Simulation summary

HSE06 gives SrCuAlN (P4/nmm) an enthalpy of formation of -0.47 eV per atom.